Simulation summary

Task: estimate the r²SCAN+rVV10 result for clean Si-Co-Si trilayer-terminated CoSi₂(111) with adsorbed C₂H₄ (intact molecule, surface coverage 0.91 nm^-2) (remark: distant slab atoms move, so it may depend on the cell's size).
Answer: net charge of the adsorbed species by Bader partitioning -1.20 e and change in work function on adsorption (ΔΦ) -0.48 eV